First-principles data

the reaction TiCl4(g) + 3 SiH3N(CH3)2(g) → TiSi(s) + 3 HN(CH3)2(g) + 2 SiCl2(g) + 3 H2(g) by CCSD(T) with measured sublimation enthalpies and rev-vdW-DF2's formation energy of the solid => reaction enthalpy at 298 K 3.38 eV